Calculated properties

| formula | symmetry | case | functional | remark | result |
|---|---|---|---|---|---|
| cubic tin dioxide (SnO2) | Fd-3m | (001)-oriented surface, 9.0 Å thick layer | SevenNet-l3i5 (machine-learned potential) | - | γ_surf 0.82 J m-2 |
| triclinic Hf3Ge | P1 | - | vdW-DF2 | - | DOS within ~0.4 eV of EF 0.879 states/eV per atom |
| tetragonal Ni3Co2Fe3 | P4mm | - | r2SCAN meta-GGA | without LO-TO splitting | highest Γ-point phonon frequency 313 cm⁻¹ |
| CsGaSe2 | C2/c | neutral Ga vacancy, 32-atom cell | HSE06 hybrid DFT | - | computed largest energy gap near the Fermi level 2.068 eV; total spin magnetic moment of the cell 1 Bohr magnetons; maximum local spin moment 0.282 Bohr magnetons |